First-principles data

[RPBE//rev-vdW-DF2] HCO(a) → CH(a) + O(a) on the Ru(10-11) facet: activation energy (Ea) relative to the adsorbed reactant state = 0.59 eV
[optB88-vdW//r2SCAN+rVV10] Mo(110) (clean surface), reaction MoO2Br2 → MoO2Br* + Br* at a full inhibitor layer of acetic acid (bound by AcOH → C2H3O* + O* + ½ H2; 3.9 per nm²), less one molecule per cell,, 1.54 nm² cell (remark: not checked against measurements; an unconfirmed saddle): apparent activation energy relative to the separated reactants = -2.17 eV, transition-state energy relative to the adsorbed state = 0.63 eV
[optB88-vdW on rev-vdW-DF2 geometries] clean TiN(100) surface, ordered monolayer of the amine C12H27N (R-NH2 → RNH2*, R = dodecyl) (remark: this kind of calculation missed its lab check): packing density with the lowest energy per molecule among 3.2, 3.74 and 4.48 = 3.20 molecules/nm²
[ωB97X-D3(BJ)] gaseous NbI2⁺, triplet, cation of: niobium diiodide: zero-point energy = 0.040 eV
[TASK on r2SCAN geometries] SnO2 (P42/mnm) with P on 6.25% of the Sn sites (1.7×10²¹ cm⁻³), periodic array of neutral dopants, at the undoped r2SCAN lattice, no spin-orbit coupling (remark: not checked against measurements): height of the Fermi level above the conduction band bottom for rigid-band doping of the pure crystal to the same free-electron density = 1.494 eV, DOS at the Fermi level in the rigid-band approximation (undoped host, same electron density) = 2.3e+21 per eV per cm³
[harmonic transition-state theory on optB88-vdW//rev-vdW-DF2] the reaction RhCl(PF3)2* + SiH3* → Rh(PF3)2* + SiH3Cl* on Si-terminated MnP-type RhSi(011) (axes b < a < c) (remark: the same calculation in rev-vdW-DF2 missed its lab check on barriers): log10 of the forward reaction rate per site in s⁻¹ at unit coverages and 200 °C = 3.8, log10 of the forward reaction rate per site in s⁻¹ at unit coverages and 300 °C = 5.4, log10 of the forward reaction rate per site in s⁻¹ at unit coverages and 400 °C = 6.5, log10 of the reverse rate coefficient in s⁻¹ per surface site at 300 °C, for unit coverages of the reacting species = 10.0
[DFT-r2SCAN] Cl at an interstitial site in amorphous Ga-Zn oxide (Ga:Zn = 2:1 at. ratio), at a site where it rests at charge -1 as a chloride ion, with Cl bonded to Zn at 2.29 Å, Ga at 2.42 Å, Fermi level at the conduction band minimum, against ½Cl2 (remark: a learned potential made the glass; not checked against measurements; one site in one model): defect formation energy E^f[X^q] for q = -1 = -1.16 eV
[PBEsol on r2SCAN+rVV10 geometries] a free-standing (001) film of 2 cation layers cut from polar orthorhombic (Pca21) ZrO2, polar axis c, 1×2 cell, with 1 × (O²⁻ added on the positive face and O²⁻ taken off on the negative face) per 53 Å² cell, faces named by its polarization as cut (remark: not checked against measurements): parent bulk phase energy with the monoclinic (P21/c) bulk set to zero = 52.3 meV per cation
[PBEsol on r2SCAN+rVV10 geometries] wurtzite-type Al0.67Sc0.33N(0001) capacitor with Ti-terminated TiN(111) electrodes at zero bias, 8 cation planes thick, ordered alloy with zigzag chains of the rarer cation, at -2% biaxial strain, rock-salt TiN strained to fit the film, abrupt single-domain model (remark: the same calculation in r2SCAN+rVV10 missed its lab check; the electrode is strained by up to 7.5%; includes any change in the interface's bonding): ΔφBn on switching P from pointing toward the electrode to pointing away from it = -1.08 eV
[transition-state theory on rev-vdW-DF2//r2SCAN+rVV10] W(110) (clean surface), reaction HfCl4 → HfCl3* + Cl* at a full inhibitor layer of 3-hexyne (bound by hexyne → C6H9* + ½ H2; 3.4 per nm²), 1.48 nm² cell, gas at 10 Pa (remark: not checked against measurements; the product can fall back, so it assumes a further step that takes 1 s; the top may be a constrained point on the way into the layer; with estimated vibrations): log10(net TOF / s⁻¹) at 150 °C, without competing reactions = -25.5, log10(net TOF / s⁻¹) at 250 °C, without competing reactions = -23.3, log10(net TOF / s⁻¹) at 350 °C, without competing reactions = -21.8
[rev-vdW-DF2 with HSE06 band edges] wurtzite AlN in P63mc, Hf on Al's site, with the pure elements as reservoirs (remark: not checked against measurements): formation energy ΔEf with the Fermi level at the center of the bandgap = 0.85 eV, energetically most favorable charge state, Fermi level halfway between VBM and CBM = 1 e
[rev-vdW-DF2] alpha-aluminum(III) oxide: d_min(Al-Al) = 2.672 angstrom, shortest Al-O interatomic distance = 1.866 angstrom, d_min(O-O) = 2.541 angstrom
[RPBE//rev-vdW-DF2] CH3CHCO(a) → CH2CHCO(a) + H(a) on the Co(0001) facet: activation energy (Ea) relative to the adsorbed reactant state = 0.79 eV, TS energy vs. gas-phase reactant = 0.39 eV
[HSE06 on r2SCAN geometries] amorphous oxide with a metal composition of In:Ga:Zn = 1:2:1, Zn atom (neighbours O at 1.90 and 1.90 Å; H at 1.61 Å; nearest metal Zn at 2.89 Å; 1.61 Å from the defect) at an O vacancy holding two H (charge 0; as two H on metals; the missing O was bonded to 1 Ga and 3 Zn; nearest metals Zn at 1.7 Å, Zn at 1.9 Å, Zn at 1.9 Å, Ga at 2.4 Å and In at 3.5 Å) (remark: such values missed their lab check; a learned potential made the glass; includes a lasting rearrangement of the glass): zinc-67 quadrupolar coupling C_Q = 50.0 MHz, asymmetry parameter η of the electric field gradient tensor = 0.20
[r2SCAN+SOC] Y2ReC2 in Pnma, r2SCAN structure, axes b < a < c: specific Sharvin conductance, (001) plane = 0.214 ×10¹⁵ S/m², specific Sharvin conductance, (100) plane = 0.308 ×10¹⁵ S/m², specific Sharvin conductance, (010) plane = 0.222 ×10¹⁵ S/m², specific Sharvin conductance, (110) plane = 0.281 ×10¹⁵ S/m², specific Sharvin conductance, (101) plane = 0.275 ×10¹⁵ S/m², specific Sharvin conductance, (011) plane = 0.248 ×10¹⁵ S/m²
[r2SCAN + Boltzmann transport with a constant relaxation time] Y5Ni2Bi in I4/mcm, r2SCAN structure (remark: this method missed its lab check on Hall coefficients for a constant mean free path): ordinary Hall effect (OHE) coefficient in a weak a-axis magnetic field at 295 K (negative for electrons) = 9.26 ×10⁻¹⁰ m³/C, normal Hall coefficient at 295 K in a weak magnetic field parallel to c (negative for n-type conduction) = -7.36 ×10⁻¹⁰ m³/C, directionally averaged low-field Hall coefficient R0 at T = 295 K = 3.72 ×10⁻¹⁰ m³/C
[HSE06 on r2SCAN geometries] amorphous oxide with a metal composition of In:Ga:Zn = 1:1:2, Zn atom (bonded to 4 O; 3.62 Å from the defect) at an O vacancy (charge 0; the missing O was bonded to 2 In and 2 Zn; nearest metals Zn at 1.7 Å, In at 2.0 Å, In at 2.1 Å, Zn at 2.4 Å and In at 3.2 Å) (remark: such values missed their lab check; a learned potential made the glass; the sign means little, as η is near 1): zinc-67 quadrupolar coupling C_Q = -17.9 MHz
[PBE0-D3(BJ)//ωB97X-D3(BJ)] gas-phase dissociation MoCl4(PMe3)2 → MoCl3(PMe3)2 + Cl (remark: not checked against measurements): bond cleavage energy at 0 K = 3.20 eV
[DFT-PBEsol] Sc-doped polar orthorhombic Hf0.5Zr0.5O2 (Pca2₁) with Sc on 6.25% of cation sites and charge-compensating vacancies on 1.56% of O sites, clamped to the polar phase's (111) plane at -3% biaxial strain, in its own lowest orientation, one quasi-random Hf15Zr15Sc2O63 cell (remark: not checked against measurements): shortest axis of the pseudocubic unit cell = 4.991 angstrom, intermediate pseudocubic lattice constant = 5.024 angstrom, largest of the three pseudocubic cell lengths = 5.162 angstrom
[DD-RSH-CAM] diamond cubic elemental silicon in Fd-3m, Ta_Si defect (remark: spin-orbit coupling matters here, and is left out; less sure for a partly filled d or f shell): charge-state transition level (0/+1) referenced to the VBM = 0.35 eV, donor ionization energy (0/+1) = 0.74 eV, acceptor ionization energy (-1/0) = 0.78 eV, charge-state transition level (-1/0) under the CBM = 0.30 eV [lab value: Si (Fd-3m): defect level above the valence band = 0.58 eV (for Ta, donor), defect level below the conduction band = 0.43 eV (for Ta, donor), defect level below the conduction band = 0.22 eV (for Ta, acceptor)]
[DFT-r2SCAN] zinc blende indium monophosphide, Pt_In defect, charge -1 (remark: rough, as its electronic state depends on the k-points): minimum platinum–phosphorus separation r_min = 2.34 angstrom, bond-stretching force constant k between Pt and its nearest P neighbor = 6.1 eV/Å², 2nd to 3rd shortest Pt–P interatomic distance = 2.34 angstrom, radial force constant kr between Pt and each of the 2nd to 3rd closest neighbouring P atoms = 5.7 eV/Å², separation between platinum and its 4th closest neighboring phosphorus atom = 2.36 angstrom, Pt–P stretching force constant for the 4th nearest P atom = 5.1 eV/Å²
[DD-PBE0 on r2SCAN geometries] interstitially incorporated Al in amorphous La2Si2O7, charge +1, mean over cells (remark: not checked against measurements; a learned potential made the glass; a saddle is unconfirmed; a lower path may be missing): barrier for 10 Å migration out of its deepest site = 3.85 eV
[r2SCAN+rVV10] amorphous SiN:H containing 20 at.% hydrogen (modeled as Si44N62H26), one triplet O2 molecule, at one cell's lowest site, centred 3.02 Å from the nearest atom of the undisturbed glass, closest contact O to H 2.55 Å (remark: not checked against measurements; the glass is a bond-switching model; the search can miss sites where the gas takes an electron or reacts): solution energy (relative to the free gas, negative if bound) = -0.34 eV, E_sol(with ZPE) − E_sol(without ZPE) = 0.01 eV
[PBEsol at r2SCAN's lattice] beta-trisilicon tetranitride in P6_3/m, Si_N–Ge_Si pair, charge +3, Cs symmetry, local vibrational mode: the highest of 4, mainly a stretch of N-Si (remark: may lie within the host's longitudinal optical band): ω_harm = 1125 cm⁻¹